First-principles data

| compound | system | method | remark | result |
|---|---|---|---|---|
| Cu at the Σ11 (113) symmetric tilt grain boundary about [1-10] in bcc Mo | one solute per 0.99 nm² of boundary area | r²SCAN | not checked against measurements | surface segregation energy from a substitutional site in bulk Mo, solute at its most stable site on either fracture surface (negative if bound) -1.51 eV |
| Ni at the coincidence interface between Mo(110) and bilayer graphene | a single solute atom per 1.12 nm², 16:22 in-plane cell ratio, misoriented by 6.2°, graphene strained -0.1%/-2.6% | r²SCAN+rVV10 | not checked against measurements; an idealized interface, with no sites tried inside the graphene | solute segregation energy to the free Mo fracture surface relative to a substitutional site in bulk Mo (negative if bound) -0.85 eV |
| Co at the coincidence interface of Mo(110) with Si-terminated 3C-SiC(111) | one solute atom per 0.84 nm², matched at 6:5 surface cells, rotated by 19.5°, SiC strained by 2.3% and 0.2% | r²SCAN | not checked against measurements; an idealized interface, with no sites tried inside the SiC; includes a transfer of charge that parted faces wouldn't have | free-surface segregation energy, solute on the SiC fracture surface, referenced to a substitutional site in bulk molybdenum (negative if bound) -0.22 eV |
| Ru at the coincidence interface of Mo(110) with N-terminated TiN(111) | one solute atom per 0.98 nm², matched at 14:13 surface cells, rotated by 0.8°, TiN strained by 0.2% and -2.7% | r²SCAN | not checked against measurements; an idealized interface, with no sites tried inside the TiN; the fracture surfaces are metastable | solute segregation energy to the free Mo fracture surface relative to a substitutional site in bulk Mo (negative if bound) -1.01 eV |
| Cr at the coincidence interface of Mo(110) with bcc Ta(110) | one solute atom per 0.63 nm², matched at 9:8 surface cells, rotated by 19.5°, Ta strained by 1.1% and 1.1% | r²SCAN | not checked against measurements; an idealized interface, with no sites tried inside the Ta; an atom of the conductor has entered the other material | ΔE_seg at the Ta fracture surface, referenced to the substitutional solute in bulk Mo (< 0 favors segregation) -1.22 eV |